Calculated properties

| formula | space group | theory | remark | maximum zone-center phonon frequency (no LO-TO splitting) [1/cm] | observed |
|---|---|---|---|---|---|
| rocksalt niobium carbide | #225 | r2SCAN | without LO-TO splitting | 511 | zone-centre TO phonon 17 THz (zone-centre optical mode, TO and LO not distinguished) |
| RuIr | #164 | PET-OMAD-S (machine-learned potential) | without LO-TO splitting | 259 | - |
| TiWMoAl | F-43m | SevenNet-l3i5 (machine-learned potential) | without LO-TO splitting | 315 | - |
| Al4SbAs3 | I-42m | GFN1-xTB (tight binding) | without LO-TO splitting | 356 | - |